Calculations on H2 adsorbed on methylated amorphous SiO2 (a model of SiOCH), with 2.8 Si-CH3 and 1.4 OH per nm², carrying the product of O-H* + Mo(C6H6)2 → O-Mo(C6H6)(C6H6·H)* (1.45 nm² cell) with ωB97M-V//r²SCAN+rVV10 (remark: not checked against measurements; one patch of a glass that a learned potential made; the slab may have a lower form) yield a molecular adsorption energy (negative if bound) of -0.08 eV.

Calculations on tetrakis(dimethylamido)zirconium adsorbed on a full inhibitor layer of aniline (bound by aniline → C6H6N* + ½ H2; 2.7 per nm²), less one molecule per cell, on bare W(110) surface (1.48 nm² of surface per supercell) with r²SCAN+rVV10 (remark: not checked against measurements; its electronic state is in doubt) yield a molecular adsorption energy (negative if bound) of -1.04 eV.

With rev-vdW-DF2//r²SCAN+rVV10, we obtain for tricarbonyl(trimethylenemethane)ruthenium adsorbed on a full inhibitor layer of trimethoxy(phenyl)silane (bound by SiPh(OMe)3 → SiC8H11O2* + CH3O*; 1.1 per nm²) on bare TiN(100) (1.78 nm² cell) (remark: not checked against measurements; the adsorbed precursor has a lower state, perhaps behind a barrier) a molecular adsorption energy (negative if bound) of -0.61 eV.

With rev-vdW-DF2//r²SCAN+rVV10, we obtain for bis(acetylacetonato)dioxomolybdenum adsorbed on a full inhibitor layer of bis(dimethylamino)dimethylsilane (bound by SiMe2(NMe2)2 + H* → SiC4H12N* + C2H7N; 1.8 per nm²) on amorphous Al2O3 surface with an OH density of 7.2 nm⁻² (1.11 nm² of surface per supercell) (remark: not checked against measurements; crowded by its periodic images; one patch of a glass that a learned potential made; the slab has a lower form) a molecular adsorption energy (negative if bound) of -0.68 eV.

With optB88-vdW//r²SCAN+rVV10, we obtain for bis(cyclopentadienyl)ruthenium adsorbed on β-Si3N4(0001) with 6.0 Cl and 6.0 NH per nm² (1.50 nm² cell) (remark: not checked against measurements) a molecular adsorption energy (negative if bound) of -0.56 eV.

With ωB97M-V//r²SCAN+rVV10, we obtain for HfCl4 adsorbed on a full inhibitor layer of 1,2,4-triazole (bound by triazole + OH* → C2H2N3* + H2O; 4.2 per nm²) on amorphous HfO2 with 6.7 OH per nm² (1.19 nm² cell) (remark: not checked against measurements; one patch of a glass that a learned potential made) a molecular adsorption energy (negative if bound) of -1.52 eV.

Calculations on H2 adsorbed on amorphous WO3 with 4.1 OH per nm² (a model of tungsten's native oxide), carrying the product of O-H* + Mo(cht)(CO)3 → O-Mo(CO)3(cht·H)* (1.46 nm² cell) with rev-vdW-DF2//r²SCAN+rVV10 (remark: not checked against measurements; one patch of a glass that a learned potential made; the precursor's own reaction is doubtful) yield a molecular adsorption energy (negative if bound) of -0.10 eV.

Calculations on dicarbonyl(methylcyclopentadienyl)(nitrosyl)molybdenum adsorbed on a full inhibitor layer of aniline (bound by aniline → C6H6N* + ½ H2; 2.6 per nm²) on bare Mo(110) surface (1.54 nm² of surface per supercell) with r²SCAN+rVV10 (remark: not checked against measurements) yield a molecular adsorption energy (negative if bound) of -0.75 eV.

Calculations on H2 adsorbed on AlN(0001), with NH2 on three in four of the top Al atoms and NH3 on the rest, carrying the product of RuCpEt(CO)2 → Ru(C5H5)Et(CO)* + CO (1.00 nm² of surface per supercell) with r²SCAN+rVV10 (remark: not checked against measurements; the polar slab has an unscreened field; the precursor's own reaction is doubtful) yield a molecular adsorption energy (negative if bound) of -0.09 eV.

With r²SCAN+rVV10, we obtain for TiI4 adsorbed on a full inhibitor layer of aniline (bound by aniline → C6H6N* + ½ H2; 1.9 per nm²) on bare Ru(0001) surface (1.57 nm² of surface per supercell) (remark: not checked against measurements) a molecular adsorption energy (negative if bound) of -3.57 eV.

Calculations on bis(cyclopentadienyl)ruthenium adsorbed on Si(100)-(2×1):Cl with one Cl per dimer atom (1.18 nm² of surface per supercell) with rev-vdW-DF2//r²SCAN+rVV10 (remark: not checked against measurements) yield a molecular adsorption energy (negative if bound) of -0.50 eV.

With r²SCAN+rVV10, we obtain for MoCl5 adsorbed on bare Cu(110) surface (1.08 nm² of surface per supercell) a molecular adsorption energy (negative if bound) of -5.22 eV.